DFT results

organosilicate glass (SiCOH) with CH2 as a quarter of its bridges (modelled as Si32C16O48H32), reaction Si-C + H2 → Si-H + H-C of one molecule with one Si-C bond, at one 1.88 Å bond picked for a low transition state, with the attacked Si bonded to 1 O and 3 C, and the leaving C to 2 H and 2 Si at angles of 107°, 108° and 117° to the bond, at the transition state by r2SCAN+rVV10 (remark: the glass is a bond-switching model; other bonds change too) -> atoms-in-molecules (AIM) charge on the Si undergoing attack 2.89 e, leaving C Bader charge -1.12 e, atoms-in-molecules (AIM) net charge of the molecule's attacking hydrogen -0.54 e, partial charge (Bader) on the transferred H 0.11 e
borophosphosilicate glass with three B and two P to 14 Si (modelled as Si28B6P4O75), reaction Si-O + NH3 → Si-NH2 + H-O of one molecule with one Si-O bond, at one 1.65 Å bond picked for a low product, with the attacked Si bonded to 4 O, and the leaving O to 1 P and 1 Si at an angle of 137° to the bond, in the product by r2SCAN+rVV10 (remark: the glass is a bond-switching model) -> atoms-in-molecules (AIM) charge on the Si undergoing attack 3.24 e, leaving O Bader charge -1.47 e, Bader charge of the nitrogen from the molecule -1.67 e, partial charge (Bader) on the transferred H 0.70 e
a-Si4O5N2, reaction Si-O + H2O → Si-OH + H-O of one molecule with one Si-O bond, at one 1.64 Å bond picked for a low transition state, with the attacked Si bonded to 3 O and 1 N, and the leaving O to 2 Si at an angle of 94° to the bond, with the molecule beside it, before it reacts by r2SCAN+rVV10 (remark: a learned potential made the glass) -> atoms-in-molecules (AIM) charge on the Si undergoing attack 3.21 e, leaving O Bader charge -1.61 e, Bader charge of the oxygen from the molecule -1.26 e, partial charge (Bader) on the transferred H 0.63 e
a-SiBCN containing 8 at.% H (Si28B24N54C8H10 cell), reaction Si-N + HF → Si-F + H-N of one molecule with one Si-N bond, at one 1.74 Å bond picked as typical, with the attacked Si bonded to 4 N, and the leaving N to 1 B and 2 Si at angles of 116° and 121° to the bond, at the transition state by r2SCAN+rVV10 (remark: the glass is a bond-switching model; other bonds change too; the attacked bond doesn't fully break) -> atoms-in-molecules (AIM) charge on the Si undergoing attack 3.12 e, leaving N Bader charge -2.20 e, Bader charge of the fluorine from the molecule -0.79 e, partial charge (Bader) on the transferred H 0.61 e
hydrogenated a-SiCN containing 39 atom % H (Si36N22C28H54 supercell), reaction Si-N + HCl → Si-Cl + H-N of one molecule with one Si-N bond, at one 1.79 Å bond picked for a low product and as typical, with the attacked Si bonded to 4 N, and the leaving N to 3 Si at angles of 112° and 127° to the bond, at the transition state by r2SCAN+rVV10 (remark: the glass is a bond-switching model; the highest of 3 saddles; a higher saddle may lie on the way) -> atoms-in-molecules (AIM) charge on the Si undergoing attack 3.08 e, leaving N Bader charge -2.31 e, Bader charge of the chlorine from the molecule -0.65 e, partial charge (Bader) on the transferred H 0.46 e
a-SiC:H with 42 at.% H (modeled as Si40C44H60), reaction Si-Si + H2O → Si-OH + H-Si of one molecule with one Si-Si bond, at one 2.49 Å bond picked for a low product, with the attacked Si bonded to 1 H, 2 C and 1 Si, and the leaving Si to 3 C and 1 Si at angles of 98°, 107° and 135° to the bond, before the molecule comes by r2SCAN+rVV10 (remark: the glass is a bond-switching model) -> atoms-in-molecules (AIM) charge on the Si undergoing attack 2.13 e, leaving Si Bader charge 1.84 e
a-Hf2Si2O5N2, reaction Si-O + H2O → Si-OH + H-O of one molecule with one Si-O bond, at one 1.59 Å bond picked as typical, with the attacked Si bonded to 4 O, and the leaving O to 1 Si and 1 Hf at an angle of 129° to the bond, before the molecule comes by r2SCAN+rVV10 (remark: a learned potential made the glass) -> atoms-in-molecules (AIM) charge on the Si undergoing attack 3.24 e, leaving O Bader charge -1.50 e
amorphous ZrSiO4, reaction Si-O + H2O → Si-OH + H-O of one molecule with one Si-O bond, at one 1.62 Å bond picked for a low product, with the attacked Si bonded to 4 O, and the leaving O to 1 Si and 2 Zr at angles of 90° and 171° to the bond, at the transition state by r2SCAN+rVV10 (remark: a learned potential made the glass; other bonds change too; the attacked bond doesn't fully break; a higher saddle may lie on the way) -> atoms-in-molecules (AIM) charge on the Si undergoing attack 3.22 e, leaving O Bader charge -1.47 e, Bader charge of the oxygen from the molecule -1.36 e, partial charge (Bader) on the transferred H 0.64 e
Si36O75H6 model of amorphous SiO2 with a 1:6 OH-to-Si ratio, reaction Si-O + HF → Si-F + H-O of one molecule with one Si-O bond, at one 1.62 Å bond picked as typical, with the attacked Si bonded to 4 O, and the leaving O to 2 Si at an angle of 131° to the bond, with the molecule beside it, before it reacts by r2SCAN+rVV10 (remark: the glass is a bond-switching model) -> atoms-in-molecules (AIM) charge on the Si undergoing attack 3.27 e, leaving O Bader charge -1.62 e, Bader charge of the fluorine from the molecule -0.81 e, partial charge (Bader) on the transferred H 0.75 e
amorphous SiOCN with 11% H (modelled as Si40O40N18C10H14), reaction Si-N + NH3 → Si-NH2 + H-N of one molecule with one Si-N bond, at one 1.75 Å bond picked for a low transition state and for a low product, with the attacked Si bonded to 2 O and 2 N, and the leaving N to 3 Si at angles of 125° and 126° to the bond, before the molecule comes by r2SCAN+rVV10 (remark: the glass is a bond-switching model) -> atoms-in-molecules (AIM) charge on the Si undergoing attack 3.18 e, leaving N Bader charge -2.29 e
H-free amorphous silicon oxycarbide with 9 at.% C (Si42C10O64 model), reaction Si-C + NH3 → Si-NH2 + H-C of one molecule with one Si-C bond, at one 1.94 Å bond picked for a low transition state, with the attacked Si bonded to 3 O and 1 C, and the leaving C to 4 Si at angles of 106°, 110° and 114° to the bond, at the transition state by r2SCAN+rVV10 (remark: the glass is a bond-switching model) -> atoms-in-molecules (AIM) charge on the Si undergoing attack 3.22 e, leaving C Bader charge -2.68 e, Bader charge of the nitrogen from the molecule -1.52 e, partial charge (Bader) on the transferred H 0.44 e
a-Si2N2O, reaction Si-O + HF → Si-F + H-O of one molecule with one Si-O bond, at one 1.61 Å bond picked as typical, with the attacked Si bonded to 3 O and 1 N, and the leaving O to 2 Si at an angle of 122° to the bond, at the transition state by r2SCAN+rVV10 (remark: a learned potential made the glass; other bonds change too; the highest of 2 saddles; the attacked bond doesn't fully break) -> atoms-in-molecules (AIM) charge on the Si undergoing attack 3.20 e, leaving O Bader charge -1.57 e, Bader charge of the fluorine from the molecule -0.82 e, partial charge (Bader) on the transferred H 0.66 e
organosilica glass (SiCOH) with equimolar CH3 and Si (model composition Si22C22O33H66), reaction Si-CH3 + HCl → Si-Cl + CH4 of one molecule with one Si-CH3 bond, at one 1.85 Å bond picked for a low product, with the attacked Si bonded to 2 O and 2 C, and the leaving C to 3 H and 1 Si at angles of 110°, 111° and 112° to the bond, before the molecule comes by r2SCAN+rVV10 (remark: the glass is a bond-switching model) -> atoms-in-molecules (AIM) charge on the Si undergoing attack 3.05 e, leaving C Bader charge -0.74 e
amorphous Al2SiO5, reaction Si-O + NH3 → Si-NH2 + H-O of one molecule with one Si-O bond, at one 1.61 Å bond picked for a low transition state, with the attacked Si bonded to 4 O, and the leaving O to 1 Si and 1 Al at an angle of 122° to the bond, at the transition state by r2SCAN+rVV10 (remark: a learned potential made the glass; other bonds change too; the attacked bond doesn't fully break) -> atoms-in-molecules (AIM) charge on the Si undergoing attack 3.23 e, leaving O Bader charge -1.54 e, Bader charge of the nitrogen from the molecule -1.57 e, partial charge (Bader) on the transferred H 0.68 e
silicon-rich hydrogenated amorphous silicon nitride (SiN:H) with 13% H (modelled as Si52N56H16), reaction Si-Si + H2O → Si-OH + H-Si of one molecule with one Si-Si bond, at one 2.26 Å bond picked for a low transition state, with the attacked Si bonded to 3 N and 1 Si, and the leaving Si to 3 N and 1 Si at angles of 96°, 109° and 122° to the bond, in the product by r2SCAN+rVV10 (remark: the glass is a bond-switching model) -> atoms-in-molecules (AIM) charge on the Si undergoing attack 3.10 e, leaving Si Bader charge 3.03 e, Bader charge of the oxygen from the molecule -1.44 e, partial charge (Bader) on the transferred H -0.72 e
phosphosilicate glass with one P to eight Si (modelled as Si32P4O74), reaction Si-O + H2O → Si-OH + H-O of one molecule with one Si-O bond, at one 1.6 Å bond picked as typical, with the attacked Si bonded to 4 O, and the leaving O to 2 Si at an angle of 161° to the bond, at the transition state by r2SCAN+rVV10 (remark: the glass is a bond-switching model) -> atoms-in-molecules (AIM) charge on the Si undergoing attack 3.26 e, leaving O Bader charge -1.50 e, Bader charge of the oxygen from the molecule -1.42 e, partial charge (Bader) on the transferred H 0.68 e
a-Zn2SiO4, reaction Si-O + H2O → Si-OH + H-O of one molecule with one Si-O bond, at one 1.62 Å bond picked for a low transition state, with the attacked Si bonded to 4 O, and the leaving O to 1 Si and 2 Zn at angles of 95° and 142° to the bond, at the transition state by r2SCAN+rVV10 (remark: a learned potential made the glass; other bonds change too; the attacked bond doesn't fully break) -> atoms-in-molecules (AIM) charge on the Si undergoing attack 3.21 e, leaving O Bader charge -1.46 e, Bader charge of the oxygen from the molecule -1.33 e, partial charge (Bader) on the transferred H 0.66 e
hydrogenated a-Si containing 10 atomic percent hydrogen (represented by H12Si108), reaction Si-Si + H2 → Si-H + H-Si of one molecule with one Si-Si bond, at one 2.36 Å bond picked as typical, with the attacked Si bonded to 4 Si, and the leaving Si to 4 Si at angles of 88°, 102° and 111° to the bond, before the molecule comes by r2SCAN+rVV10 (remark: a learned potential made the glass) -> atoms-in-molecules (AIM) charge on the Si undergoing attack 0.00 e, leaving Si Bader charge 0.04 e
organosilicate glass (SiCOH) with one methyl group to three Si (modelled as Si30C10O55H30), reaction Si-CH3 + H2 → Si-H + CH4 of one molecule with one Si-CH3 bond, at one 1.83 Å bond picked for a low transition state, with the attacked Si bonded to 3 O and 1 C, and the leaving C to 3 H and 1 Si at angles of 107°, 112° and 113° to the bond, before the molecule comes by r2SCAN+rVV10 (remark: the glass is a bond-switching model) -> atoms-in-molecules (AIM) charge on the Si undergoing attack 3.16 e, leaving C Bader charge -0.75 e
a-La2Si2O7, reaction Si-O + H2O → Si-OH + H-O of one molecule with one Si-O bond, at one 1.61 Å bond picked for a low transition state, with the attacked Si bonded to 4 O, and the leaving O to 1 Si and 2 La at angles of 115° and 144° to the bond, at the transition state by r2SCAN+rVV10 (remark: a learned potential made the glass; other bonds change too; the highest of 2 saddles; the attacked bond doesn't fully break) -> atoms-in-molecules (AIM) charge on the Si undergoing attack 3.19 e, leaving O Bader charge -1.45 e, Bader charge of the oxygen from the molecule -1.35 e, partial charge (Bader) on the transferred H 0.63 e
amorphous SiO2, reaction Si-O + HF → Si-F + H-O of one molecule with one Si-O bond, at one 1.62 Å bond picked for a low transition state, with the attacked Si bonded to 4 O, and the leaving O to 2 Si at an angle of 128° to the bond, at the transition state by r2SCAN+rVV10 (remark: a learned potential made the glass; the highest of 2 saddles) -> atoms-in-molecules (AIM) charge on the Si undergoing attack 3.27 e, leaving O Bader charge -1.56 e, Bader charge of the fluorine from the molecule -0.79 e, partial charge (Bader) on the transferred H 0.69 e
SiOₓ (amorphous, x = 1.75, cell formula Si40O70), reaction Si-O + NH3 → Si-NH2 + H-O of one molecule with one Si-O bond, at one 1.63 Å bond picked for a low transition state, with the attacked Si bonded to 4 O, and the leaving O to 2 Si at an angle of 137° to the bond, before the molecule comes by r2SCAN+rVV10 (remark: the glass is a bond-switching model) -> atoms-in-molecules (AIM) charge on the Si undergoing attack 3.27 e, leaving O Bader charge -1.62 e
SiN:H (amorphous, H content 20 at.%, model Si44N62H26), reaction Si-H + HF → Si-F + H2 of one molecule with one Si-H bond, at one 1.49 Å bond picked as typical, with the attacked Si bonded to 1 H and 3 N, and the leaving H to 1 Si, before the molecule comes by r2SCAN+rVV10 (remark: the glass is a bond-switching model) -> atoms-in-molecules (AIM) charge on the Si undergoing attack 2.99 e, leaving H Bader charge -0.69 e
amorphous HfSiO4, reaction Si-O + H2 → Si-H + H-O of one molecule with one Si-O bond, at one 1.65 Å bond picked as typical, with the attacked Si bonded to 4 O, and the leaving O to 1 Si and 2 Hf at angles of 95° and 127° to the bond, in the product by r2SCAN+rVV10 (remark: a learned potential made the glass; other bonds change too) -> atoms-in-molecules (AIM) charge on the Si undergoing attack 3.13 e, leaving O Bader charge -1.33 e, atoms-in-molecules (AIM) net charge of the molecule's attacking hydrogen -0.69 e, partial charge (Bader) on the transferred H 0.63 e
organosilicate glass (SiCOH) with two methyl groups to three Si (modelled as Si27C18O45H54), reaction Si-CH3 + HBr → Si-Br + CH4 of one molecule with one Si-CH3 bond, at one 1.85 Å bond picked for a low transition state, with the attacked Si bonded to 3 O and 1 C, and the leaving C to 3 H and 1 Si at angles of 110°, 111° and 112° to the bond, at the transition state by r2SCAN+rVV10 (remark: the glass is a bond-switching model) -> atoms-in-molecules (AIM) charge on the Si undergoing attack 3.16 e, leaving C Bader charge -0.30 e, Bader charge of the bromine from the molecule -0.70 e, partial charge (Bader) on the transferred H -0.02 e
fluorosilicate glass (SiOF) with 7% F (modelled as Si36F8O68), reaction Si-F + H2 → Si-H + HF of one molecule with one Si-F bond, at one 1.59 Å bond picked as typical, with the attacked Si bonded to 1 F and 3 O, and the leaving F to 1 Si, before the molecule comes by r2SCAN+rVV10 (remark: the glass is a bond-switching model) -> atoms-in-molecules (AIM) charge on the Si undergoing attack 3.28 e, leaving F Bader charge -0.85 e
a-Na2Si2O5, reaction Si-O + H2O → Si-OH + H-O of one molecule with one Si-O bond, at one 1.56 Å bond picked as typical, with the attacked Si bonded to 4 O, and the leaving O to 1 Si and 3 Na at angles of 112°, 113° and 144° to the bond, in the product by r2SCAN+rVV10 (remark: a learned potential made the glass; other bonds change too; the attacked bond doesn't fully break) -> atoms-in-molecules (AIM) charge on the Si undergoing attack 3.25 e, leaving O Bader charge -1.47 e, Bader charge of the oxygen from the molecule -1.42 e, partial charge (Bader) on the transferred H 0.62 e